Computed values

When the gas-phase dissociative ionization e⁻ + Hf(NMe2)3 → Hf(NMe2)2 + NMe2⁺ (rearranged) + 2 e⁻ is calculated with ωB97M-V//ωB97X-D3(BJ) (remark: not checked against measurements), the thermodynamic threshold energy at 0 K is 9.39 eV.

We ran CCSD(T)//ωB97X-D3(BJ) on the gas-phase dissociative electron attachment e⁻ + SnH3(NEt2) → SnH2(NEt2) + H⁻ (remark: not checked against measurements) and found that its thermodynamic threshold energy at 0 K is 2.32 eV.

When the gas-phase dissociative ionization e⁻ + HfCl3(SMe) → HfCl3 + SMe⁺ (rearranged) + 2 e⁻ is calculated with B2GP-PLYP-D3(BJ)//ωB97X-D3(BJ) (remark: not checked against measurements), the thermodynamic threshold energy at 0 K is 11.87 eV.

We ran PBE0-D3(BJ)//ωB97X-D3(BJ) on the gas-phase dissociative electron attachment e⁻ + Sb(NCO)3 → Sb(NCO)2 + NCO⁻ (remark: not checked against measurements) and found that its thermodynamic threshold energy at 0 K is -0.07 eV.

We ran r2SCAN-D4//ωB97X-D3(BJ) on the gas-phase dissociative electron attachment e⁻ + BMe2(acac) → BMe2 + acac⁻ (acac: acetylacetonato) (remark: not checked against measurements) and found that its thermodynamic threshold energy at 0 K is 2.67 eV.

When the gas-phase dissociative ionization e⁻ + PtHMe(cod) → PtH(cod)⁺ + CH3 + 2 e⁻ (cod: 1,5-cyclooctadiene) is calculated with PBE0-D3(BJ)//ωB97X-D3(BJ) (remark: not checked against measurements), the thermodynamic threshold energy at 0 K is 9.09 eV.

We ran CCSD(T)//ωB97X-D3(BJ) on the gas-phase dissociative ionization e⁻ + SbCl₃(thf) → SbCl₂(thf)⁺ + Cl + 2 e⁻ (thf: tetrahydrofuran) (remark: not checked against measurements) and found that its thermodynamic threshold energy at 0 K is 9.78 eV.

When the gas-phase dissociative ionization e⁻ + W(CO)5(NMe3) → W(CO)4(NMe3) + CO⁺ + 2 e⁻ is calculated with r2SCAN-D4//ωB97X-D3(BJ) (remark: not checked against measurements), the thermodynamic threshold energy at 0 K is 15.71 eV.

We ran ωB97M-V//ωB97X-D3(BJ) on the gas-phase dissociative ionization e⁻ + SnCl3(hfac) → SnCl2(hfac) + Cl⁺ + 2 e⁻ (hfac: hexafluoroacetylacetonato) (remark: not checked against measurements) and found that its thermodynamic threshold energy at 0 K is 16.41 eV.

When the gas-phase dissociative ionization e⁻ + Mg(OH)(dmap) → Mg(dmap) + OH⁺ + 2 e⁻ (dmap: 1-dimethylamino-2-propoxo) is calculated with B2GP-PLYP-D3(BJ)//ωB97X-D3(BJ) (remark: not checked against measurements), the thermodynamic threshold energy at 0 K is 17.84 eV.

When the gas-phase ion-pair formation e⁻ + TiCl(NMe2)2 → TiCl(NMe2)⁻ + NMe2⁺ (rearranged) + e⁻ is calculated with ωB97M-V//ωB97X-D3(BJ) (remark: not checked against measurements; far from the other functionals; a ground state's spin is unsure), the thermodynamic threshold energy at 0 K is 8.43 eV.

When the gas-phase ion-pair formation e⁻ + LaCl3(NMe3) → LaCl3⁻ + NMe3⁺ + e⁻ is calculated with r2SCAN-D4//ωB97X-D3(BJ) (remark: not checked against measurements), the thermodynamic threshold energy at 0 K is 7.41 eV.

We ran CCSD(T)//ωB97X-D3(BJ) on the gas-phase dissociative ionization e⁻ + CoCp(NH3) → Co(NH3) + Cp⁺ + 2 e⁻ (remark: not checked against measurements; a large triples correction; a ground state's spin is unsure) and found that its thermodynamic threshold energy at 0 K is 12.34 eV.

We ran r2SCAN-D4//ωB97X-D3(BJ) on the dipolar dissociation (DD) of an isolated MoF₅(NiPr₂) molecule by electron impact to give MoF₅⁻ and isomerized NiPr₂⁺ (remark: not checked against measurements) and found that its thermodynamic threshold energy at 0 K is 4.04 eV.

When the gas-phase EI fragmentation e⁻ + SiF₃{N(SiMe3)2} → SiF₃⁺ + •N(SiMe3)2 + 2 e⁻ (hmds: bis(trimethylsilyl)amido) is calculated with r2SCAN-D4//ωB97X-D3(BJ) (remark: not checked against measurements), the thermodynamic threshold energy at 0 K is 14.27 eV.

When the gas-phase dissociative ionization e⁻ + WFCl4 → WFCl3 + Cl⁺ + 2 e⁻ is calculated with CCSD(T)//ωB97X-D3(BJ) (remark: not checked against measurements), the thermodynamic threshold energy at 0 K is 15.92 eV.

When the gas-phase dissociative electron attachment e⁻ + La(NEtMe)2(OH) → La(NEtMe)2⁻ + OH is calculated with ωB97M-V//ωB97X-D3(BJ) (remark: not checked against measurements), the thermodynamic threshold energy at 0 K is 4.73 eV.

When the gas-phase dissociative electron attachment e⁻ + Zr(SiMe3)(OMe)3 → Zr(OMe)3 + SiMe3⁻ is calculated with r2SCAN-D4//ωB97X-D3(BJ) (remark: not checked against measurements), the thermodynamic threshold energy at 0 K is 1.63 eV.

When the gas-phase dissociative ionization e⁻ + Ti(NCO)(NMe2)3 → Ti(NMe2)3 + NCO⁺ + 2 e⁻ is calculated with r2SCAN-D4//ωB97X-D3(BJ) (remark: not checked against measurements), the thermodynamic threshold energy at 0 K is 16.75 eV.

We ran CCSD(T)//ωB97X-D3(BJ) on the gas-phase dissociative ionization e⁻ + La(NH2)(NMe2)2 → La(NH2)(NMe2) + NMe2⁺ (rearranged) + 2 e⁻ (remark: not checked against measurements) and found that its thermodynamic threshold energy at 0 K is 9.22 eV.

When the process e⁻ + Pd(NH₂)(C5H7O2)(g) → Pd(NH₂)⁺(g) + C5H7O2(g) + 2 e⁻ (acac: acetylacetonato) is calculated with ωB97M-V//ωB97X-D3(BJ) (remark: not checked against measurements), the thermodynamic threshold energy at 0 K is 10.51 eV.

When the gas-phase dissociative electron attachment e⁻ + LaCl3(CO) → LaCl2(CO) + Cl⁻ is calculated with B2GP-PLYP-D3(BJ)//ωB97X-D3(BJ) (remark: not checked against measurements), the thermodynamic threshold energy at 0 K is 1.49 eV.

We ran PBE0-D3(BJ)//ωB97X-D3(BJ) on the gas-phase ion-pair formation e⁻ + PtF(acac) → Pt(acac)⁺ + F⁻ + e⁻ (acac: acetylacetonato) (remark: not checked against measurements) and found that its thermodynamic threshold energy at 0 K is 8.12 eV.

We ran CCSD(T)//ωB97X-D3(BJ) on the CO⁺ + Co(CO)(NO)(PH₃) + 2e⁻ fragmentation channel of gas-phase Co(CO)₂(NO)(PH₃) under electron impact (remark: not checked against measurements; some of this molecule's thresholds have a large triples correction) and found that its thermodynamic threshold energy at 0 K is 15.77 eV.